Calculated properties

(-111) facet of monoclinic HfO2 hydroxylated to 2.3 terminal and 2.3 bridging OH sites per nm², band of the symmetric C-H stretch of CH2 bonded to C and S (one mode per cell) at the reacting site after the step OH* + EtSH → SEt* + H2O, cell covering 1.3 square nanometres by r2SCAN+rVV10 (remark: such values missed their lab check in r2SCAN+rVV10; the product may have lower forms) => harmonic wavenumber 3041 cm^-1, Morse estimate of the anharmonic vibrational wave number 2912 cm^-1, harmonic frequency with H replaced by D 2212 cm^-1